Calculated properties

* AlGa<sub>2</sub>AsSe<sub>3</sub> [Cm, #8]: r2SCAN powder d<sub>eff</sub> 27.7 pm/V, max. d<sub>SHG</sub> (all polarizations parallel) 42.6 pm/V, nonlinear optical Miller delta δ<sub>M</sub> 0.110 pm/V